Calculated properties

| Formula | Space group | System | Theory | Remark | Result |
|---|---|---|---|---|---|
| Ba2HoSbO6 | Fm-3m | -3% biaxial strain in the (001) plane | r²SCAN | not the ground state; doubtful: the run may have ended in a false, metastable or unconverged electronic or spin state | energy relative to the unstrained cell 126.7 meV/atom |
| GeSi₂ | I4₁/amd, no. 141 | uniaxial strain ε = -2% along [100] | PET-OMat-S (machine-learned potential) | - | energy relative to the unstrained cell 3.981 meV/atom; uniaxial stress, positive in tension -2.981 GPa |
| CdInPS | R3m, no. 160 | +2.4% uniaxial deformation along [0001], cell otherwise fixed | r²SCAN | - | energy relative to the unstrained cell 4.817 meV/atom; uniaxial stress, positive in tension 2.658 GPa |
| Mg₂AgGaSe₄ | I-42m, no. 121 | +1.12% shear, axes [100] and [001] | r²SCAN | - | energy relative to the unstrained cell 0.249 meV/atom; shear stress 0.277 GPa |
| SnWMoS₆ | Cm, no. 8 | uniaxial strain ε = +2% along [010] | SCAN+rVV10 | - | energy relative to the unstrained cell 4.424 meV/atom; uniaxial stress, positive in tension 3.588 GPa |
| MgTe | R-3m | -0.5% biaxial strain in the (0001) plane | LDA | - | energy relative to the unstrained cell 0.414 meV/atom; mean in-plane stress, positive in tension -0.425 GPa |
| AlSb | F-43m, no. 216 | -2% equibiaxial strain in (111) | r²SCAN | - | energy relative to the unstrained cell 9.509 meV/atom; mean in-plane stress, positive in tension -2.654 GPa |
| NbMo₂Si₆ | C222, no. 21 | +1% equibiaxial strain in (001) | SevenNet-0 (machine-learned potential) | - | energy relative to the unstrained cell 1.818 meV/atom; mean in-plane stress, positive in tension 2.066 GPa |